Calculated properties

At the HSE level, Ni₇Li₃Cu₂ (space group Pmm2) shows a near-Fermi-level density of states (DOS, window half-width ≈ 0.4 eV) of 0.289 states/eV per atom, a spin polarization around the Fermi energy of -22.49 % and a largest local spin magnetic moment μ_spin of 0.837 μB. According to PET-OMat-S (machine-learned potential), a neutral calcium-on-lead antisite defect in CaPb₄S₅ (space group I4/m) (40-atom cell, from the pure elements) has a defect formation energy of -3.08 eV. According to r²SCAN, Sr₂AgSbO₆ (space group I4/m) has a mass per unit volume of 6.189 g/cm^3, a nearest-neighbor distance averaged over all atoms of 2.116 Å, a cell length a of 5.466 Å, a lattice parameter c of 8.995 Å and a mean Sr–neighbor distance (8 nearest neighbors) of 2.696 Å. At the HSE06+D3 level, Si2SSe3 (space group Cm) shows a cell length a of 11.89 Å, a b of 5.766 Å and a lattice parameter c of 5.773 Å. According to v2-sregTM, EuOBr (space group P4/nmm) has a near-Fermi-level density of states (DOS, window half-width ≈ 0.2 eV) of 1.083 states/eV per atom, a spin polarization around the Fermi energy of 99.99 % and a largest local spin magnetic moment μ_spin of 5.975 μB. According to GGA-PBEsol, KNa₃Ag₂SbBi (space group Pm) has an electron effective mass of 0.23 m0. According to GGA-PBEsol, a (100) film of Ba2PtPd (about 11 Å thick (on the ordered crystal's own axes)) has a cell length a of 4.615 Å, a b of 8.711 Å, a nearest-neighbor distance averaged over all atoms of 2.909 Å and a vertical height h between the lowest and highest atoms of 8.973 Å. At the HSE level, the (110) Ta₅Pd surface (space group P4/mmm) (4.6 Å film) shows an electron work function of 4.69 eV. According to optB86b-vdW, the (110) Ru₂NiAl₂ surface (space group I4mm) (4.2 Å film) (remark: doubtful: it includes the strain energy of another functional's geometry) has a specific surface energy of 2.30 J/m². At the r²SCAN level, Ba₂H₂Br₃Cl (space group Pm) shows a ΔE_f of -2.04 eV atom⁻¹. At the SevenNet-0+D3(BJ) (machine-learned potential) level, K₂SrZn₂SeS₃ (space group Cm) shows a S-wave velocity of the polycrystalline material of 1.949 km s⁻¹ and a θ_D from the mean sound velocity of 220.8 K. At the MACE-MPA-0 (machine-learned potential) level, the (101) La₂Hf₂O₅Se₂ surface (space group I4/mmm) (4.0 Å film) shows a specific surface energy of 0.79 J/m². According to GGA-PBEsol, the (100) MgZn₂WN₄ surface (space group I-42m) (4.7 Å film) has an ionization potential of 5.43 eV. At the BLYP level, gallium at the cobalt position in L12 TaCo₃ (space group Pm-3m) (1 in 24) shows a near-Fermi-level density of states (DOS, window half-width ≈ 0.4 eV) of 0.956 states/eV per atom. At the PBEsol+DMFT level, HfFeGe (space group P4/nmm) shows a maximum dynamically screened moment of a d shell in the paramagnetic state of 0.195 μB, an instantaneous d-shell moment (maximum over sites) of 1.714 μB and a mass enhancement factor of 1.258. At the SOGGA level, the (001) surface of AgSn4Sb5 (space group I4/mmm) (15.0 Å film) shows a near-Fermi-level density of states (DOS, window half-width ≈ 0.2 eV) of 0.474 states/eV per atom. At the BEEF-vdW level, iridium at the molybdenum position (site 1 of 2) in beta′-MoO₃ (1 in 8) (remark: doubtful: it includes the strain energy of another functional's geometry) shows a substitution energy E_sub of 7.00 eV. According to r²SCAN, a neutral vacancy on the magnesium sublattice in MgZr₂N (space group R3m) (28-atom cell) has an average outward displacement of the defect's nearest neighbors of 0.011 Å and a maximum host-atom displacement of 0.076 Å. At the DFT-LDA level, Mo₅S₃Se₇ (space group Cm) (remark: doubtful) shows an electron effective mass of 0.63 m0. At the HSEsol level, the (001) CuGaOS surface (space group P2₁/c) (8.8 Å film) shows a calculated lowest direct band-gap energy E_dir of 2.478 eV. According to GGA-PBEsol, the (110) Sc₅Ru₄Rh surface (space group P4/mmm) (9.0 Å film) has a near-Fermi-level density of states (DOS, window half-width ≈ 0.2 eV) of 0.916 states/eV per atom. According to GGA-PBEsol, the (10-10) surface of NiIn6Bi2 (space group P-62m) (6.9 Å film) (remark: doubtful) has a near-Fermi-level density of states (DOS, window half-width ≈ 0.2 eV) of 0.451 states/eV per atom. At the r²SCAN+rVV10 level, strontium at the barium position (next to 2 Pt and 1 S) in Ba₈Pt₃S (space group R-3m) (3.12% Sr) shows a near-Fermi-level density of states (DOS, window half-width ≈ 0.4 eV) of 0.710 states/eV per atom. According to GGA-PBEsol, Na₂PdH₆ (space group Fm-3m) has a hole effective mass (harmonic mean over directions) of 0.940 m0, a Voigt–Reuss–Hill shear modulus of 15.93 GPa, a Young's modulus (Voigt–Reuss–Hill average) of 39.02 GPa, a second-order elastic constant C11 of 42.84 GPa and a second-order elastic constant C12 of 14.02 GPa.